With r2SCAN+rVV10, we obtain for orthorhombic palladium gallium sulfide PdGa2S4 in Imma, no. 74 an E_form of -0.57 eV per atom.

With r²SCAN, we obtain for LuBiF6 in Fm-3m an E_form of -3.40 eV per atom.

Calculations on hexagonal tantalum vanadium hydride TaV2H in P63/mmc, no. 194 with r²SCAN yield an E_form of -0.17 eV per atom.

Calculations on tetragonal calcium lead selenide Ca3PbSe4 in P4/mmm, no. 123 with vdW-DF-cx yield an E_form of -1.70 eV per atom.